Computed values

Calculations on Hf2CO (R-3m) with PBE yield a density of electronic states g(E) within roughly 0.2 eV on either side of the Fermi level of 0.257 states/eV per atom and a mean magnitude of the group velocity on the Fermi surface of 7.388 10⁵ m/s.
With r²SCAN+D3(BJ), we obtain for alpha-LiBi (110) (14.2 Å film) a density of electronic states g(E) within roughly 0.2 eV on either side of the Fermi level of 0.397 states/eV per atom.
Calculations on a slab cut parallel to the (100) plane of BaIn4 (about 7 Å thick, with Li for the outermost In) with PBE (remark: doubtful) yield a density of electronic states g(E) within roughly 0.2 eV on either side of the Fermi level of 0.668 states/eV per atom.
With RPBE, we obtain for TaNbAsP (100) (Imm2, #44) (8.4 Å film) a density of electronic states g(E) within roughly 0.2 eV on either side of the Fermi level of 0.667 states/eV per atom.
Calculations on NiFe (11-20) (R-3m, #166) (7.4 Å film) with WC yield a density of electronic states g(E) within roughly 0.2 eV on either side of the Fermi level of 1.048 states/eV per atom, an electron spin polarization in an energy window around EF of -64.31 % and a maximum atom-resolved spin moment of 2.909 Bohr magnetons.
Calculations on ordered PdGe0.5Si0.5 (100) (Pmma, #51) (9.8 Å film) with PBEsol yield a density of electronic states g(E) within roughly 0.2 eV on either side of the Fermi level of 0.244 states/eV per atom.
Calculations on PbSnTe3 (R3m, #160) with optB88-vdW yield a density of electronic states g(E) within roughly 0.2 eV on either side of the Fermi level of 0.513 states/eV per atom.
Calculations on the (11-20) surface of TiMoN2 (P-6m2) (8.5 Å film) with PBEsol yield a density of electronic states g(E) within roughly 0.2 eV on either side of the Fermi level of 0.525 states/eV per atom.
Calculations on C54 TiSi2 (010) (12.3 Å film) with PBE yield a density of electronic states g(E) within roughly 0.2 eV on either side of the Fermi level of 0.502 states/eV per atom.
With LDA, we obtain for dhcp Co a density of electronic states g(E) within roughly 0.2 eV on either side of the Fermi level of 0.986 states/eV per atom, a mean magnitude of the group velocity on the Fermi surface of 3.036 10⁵ m/s, an electron spin polarization in an energy window around EF of -56.89 % and a maximum atom-resolved spin moment of 1.589 Bohr magnetons. Measurements on Co (phase not stated) find an ordered moment of 1.71 μB (for Co, net of 3d and 4s parts, neutron diffraction).
Calculations on bcc Fe (111) (Im-3m, #229) (4.9 Å film) with PW91 yield a density of electronic states g(E) within roughly 0.2 eV on either side of the Fermi level of 0.951 states/eV per atom, an electron spin polarization in an energy window around EF of -67.54 % and a maximum atom-resolved spin moment of 3.057 Bohr magnetons.
Calculations on MnAl12 (001) (Im-3, #204) (3.7 Å film) with PBEsol yield a density of electronic states g(E) within roughly 0.2 eV on either side of the Fermi level of 0.546 states/eV per atom, an electron spin polarization in an energy window around EF of -33.63 % and a maximum atom-resolved spin moment of 2.526 Bohr magnetons.
With r²SCAN, we obtain for Fe2Co5 (100) (C2/m, #12) (11.8 Å film) a density of electronic states g(E) within roughly 0.2 eV on either side of the Fermi level of 0.717 states/eV per atom, an electron spin polarization in an energy window around EF of -61.24 % and a maximum atom-resolved spin moment of 3.161 Bohr magnetons.
With PBE, we obtain for ordered W0.5Mo0.5 (001) (Imma, #74) (13.5 Å film) (remark: doubtful) a density of electronic states g(E) within roughly 0.2 eV on either side of the Fermi level of 0.683 states/eV per atom.
With LDA, we obtain for hexagonal Fe3Ge (0001) (4.2 Å film) a density of electronic states g(E) within roughly 0.2 eV on either side of the Fermi level of 1.251 states/eV per atom, an electron spin polarization in an energy window around EF of -7.62 % and a maximum atom-resolved spin moment of 2.040 Bohr magnetons.
Calculations on a slab cut parallel to the (001) plane of TaC (about 13 Å thick, with Mo for the outermost Ta) with PBEsol yield a density of electronic states g(E) within roughly 0.2 eV on either side of the Fermi level of 0.430 states/eV per atom.
Calculations on face-centered cubic Ti (110) (7.2 Å film) with PBE yield a density of electronic states g(E) within roughly 0.2 eV on either side of the Fermi level of 1.608 states/eV per atom.
Calculations on NbMoSi4 (Cmmm, #65) with PBEsol yield a density of electronic states g(E) within roughly 0.2 eV on either side of the Fermi level of 0.286 states/eV per atom.
With WC, we obtain for ZrN (10-10) (P63/mmc, #194) (5.5 Å film) a density of electronic states g(E) within roughly 0.2 eV on either side of the Fermi level of 0.231 states/eV per atom.
Calculations on In (0001) (P63/mmc, #194) (8.3 Å film) with PBE yield a density of electronic states g(E) within roughly 0.2 eV on either side of the Fermi level of 0.572 states/eV per atom.
Calculations on MnFeNi (P3m1, #156) with PBEsol yield a density of electronic states g(E) within roughly 0.2 eV on either side of the Fermi level of 1.289 states/eV per atom and a mean magnitude of the group velocity on the Fermi surface of 2.779 10⁵ m/s.
With PBE, we obtain for ZrTi2N3 (001) (Immm, #71) (13.9 Å film) a density of electronic states g(E) within roughly 0.2 eV on either side of the Fermi level of 0.397 states/eV per atom.
Calculations on Si2CGe (11-20) (R3m, #160) (8.8 Å film) with r²SCAN yield a density of electronic states g(E) within roughly 0.2 eV on either side of the Fermi level of 0.213 states/eV per atom.
With r²SCAN, we obtain for a (100) film of Mn2AlSb (about 10 Å thick (on the ordered crystal's own axes), with Pb for the outermost Sb) a density of electronic states g(E) within roughly 0.2 eV on either side of the Fermi level of 0.604 states/eV per atom, an electron spin polarization in an energy window around EF of -41.44 % and a maximum atom-resolved spin moment of 3.722 Bohr magnetons.
Calculations on Sn2GePb (11-20) (P3m1, #156) (9.0 Å film) with LDA (remark: doubtful) yield a density of electronic states g(E) within roughly 0.2 eV on either side of the Fermi level of 0.318 states/eV per atom.
With r²SCAN, we obtain for Heusler MnNi2Sb a density of electronic states g(E) within roughly 0.2 eV on either side of the Fermi level of 0.476 states/eV per atom, a mean magnitude of the group velocity on the Fermi surface of 5.023 10⁵ m/s, an electron spin polarization in an energy window around EF of -14.20 % and a maximum atom-resolved spin moment of 3.843 Bohr magnetons.
With r²SCAN, we obtain for the (110) surface of TiRu2Cu (P4/mmm) (6.5 Å film) a density of electronic states g(E) within roughly 0.2 eV on either side of the Fermi level of 1.075 states/eV per atom.
Calculations on the (100) surface of LaAuAl3 (I4mm) (8.7 Å film) with vdW-DF-cx yield a density of electronic states g(E) within roughly 0.2 eV on either side of the Fermi level of 0.640 states/eV per atom.
Calculations on BaSn5 (11-20) (P6/mmm, #191) (5.3 Å film) with LDA (remark: doubtful) yield a density of electronic states g(E) within roughly 0.2 eV on either side of the Fermi level of 0.356 states/eV per atom.
With LDA, we obtain for FeCo2Ni (110) (P4/mmm, #123) (5.2 Å film) a density of electronic states g(E) within roughly 0.2 eV on either side of the Fermi level of 1.438 states/eV per atom, an electron spin polarization in an energy window around EF of -76.26 % and a maximum atom-resolved spin moment of 2.891 Bohr magnetons.
With PBEsol, we obtain for B2 IrAl (110) (19.0 Å film) a density of electronic states g(E) within roughly 0.2 eV on either side of the Fermi level of 0.239 states/eV per atom.
With RPBE, we obtain for FePt2Ni (110) (Pmmm, #47) (8.6 Å film) a density of electronic states g(E) within roughly 0.2 eV on either side of the Fermi level of 1.033 states/eV per atom, an electron spin polarization in an energy window around EF of -56.40 % and a maximum atom-resolved spin moment of 3.234 Bohr magnetons.